{"compound": "Al2B3N5", "space_group": "Imm2", "system": "+2% biaxial strain in the (001) plane, other dimensions held", "method": "r²SCAN", "computed energy band gap [eV]": 3.70}